zeta-V4C3(10-11) surface (film thickness 5.0 Å) was studied in PET-OMat-S (machine-learned potential), where its surface energy per unit area equals 3.24 J/m².
A neutral missing Rh atom in cubic RhPdCuAl [F-43m] (supercell of 32 atoms) was studied in r²SCAN, where its average DOS within approximately ±0.4 eV of the Fermi level equals 0.295 states/eV per atom.
Within HSE06, a (100) slab of TaRu2Ge (roughly 8 angstroms thick, using the ordered phase's crystallographic axes) is found to have a calculated E_gap of 0.00 eV.
Within r²SCAN, hexagonal CaAu3Zn3(0001) surface [P63/m] (film thickness 8.4 Å) is found to have an avg. NN distance rNN of 2.611 angstrom, a film thickness (nucleus to nucleus) of 6.908 angstrom and a closest atom–atom distance of 2.534 angstrom.